Computed values

r²SCAN+U predicts that the (10-10) facet of calcium manganese fluoride (Ca2MnF6) [P-3m1, no. 164] has a specific surface energy of 0.6 J/m².
r2SCAN gives the (10-17) surface of CrB2 [R-3m] a specific surface energy of 2.8 J/m².
r2SCAN predicts that the (001) surface of BaRh3Sb2 [C2/m] has a specific surface energy of 0.9 J/m².
r2SCAN predicts that the (111) surface of Sr2InRuO6 [P21/c] has a specific surface energy of 1.3 J/m².
r²SCAN+rVV10 predicts that the (011) surface of Y2TeS2 [Immm] has a specific surface energy of 0.5 J/m².
PBEsol predicts that the (0001) surface of NaPt3B [P6/mmm] has a specific surface energy of 1.4 J/m².
r2SCAN predicts that the (100) facet of iron aluminum germanide (Fe6AlGe) [P4/mmm, no. 123] has a specific surface energy of 2.1 J/m².
r²SCAN+rVV10 predicts that the (111) surface of HfZr2Ge2 [P4/mbm] has a specific surface energy of 2.2 J/m².
r²SCAN+rVV10 predicts that Zr3SiN(130) [Cmcm, no. 63] has a specific surface energy of 2.0 J/m².
r2SCAN gives zinc silicate-I(3-1-21) a specific surface energy of 1.2 J/m².
r2SCAN gives the (0001) facet of calcium nickel boride (CaNi4B) [P6/mmm, no. 191] (spin-unpolarized) a specific surface energy of 1.9 J/m².
r²SCAN+D4 predicts that Ge3Te4(01-15) [R-3m, no. 166] has a specific surface energy of 0.3 J/m².
r2SCAN gives the (010) facet of cadmium gallium fluoride (CdGaF5) [C2/c, no. 15] a specific surface energy of 0.6 J/m².
r2SCAN gives the (11-20) surface of Sr9Ca17PbO27 [R3m] (remark: perhaps lowered by a distortion) a specific surface energy of 0.9 J/m².
r2SCAN gives the (015) facet of lanthanum nickel silicide (La3Ni4Si4) [Immm, no. 71] (spin-unpolarized) a specific surface energy of 1.2 J/m².
r2SCAN gives the (311) facet of magnesium nickel carbide (Mg2Ni4C) [Fd-3m, no. 227] (spin-unpolarized) (remark: perhaps lowered by a distortion) a specific surface energy of 0.7 J/m².
r²SCAN+rVV10 predicts that the (0001) facet of tantalum tungsten selenide (TaW7Se16) [P-6m2, no. 187] has a specific surface energy of 0.2 J/m².
r2SCAN gives Gd2GeO5(20-1) [P2_1/c, no. 14] (remark: perhaps lowered by a distortion) a specific surface energy of 0.8 J/m².
r2SCAN predicts that intermetallic Fe8Al(12-32) [R-3, no. 148] has a specific surface energy of 2.4 J/m².
r2SCAN predicts that the (001) facet of palladium aluminum phosphide (Pd5AlP) [P4/mmm, no. 123] has a specific surface energy of 1.7 J/m².
r2SCAN gives the (110) facet of zirconium molybdenum nitride (ZrMoN2) [Pnma, no. 62] a specific surface energy of 2.1 J/m².
r2SCAN predicts that the (20-1) facet of lanthanum calcium oxyborate (Ca4LaO(BO3)3) [Cm, no. 8] has a specific surface energy of 0.7 J/m².
r2SCAN predicts that the (131) surface of YSc2N3 [C2/m] has a specific surface energy of 1.2 J/m².
r2SCAN predicts that intermetallic ScMnPt2(102) [Pmmm, no. 47] has a specific surface energy of 1.5 J/m².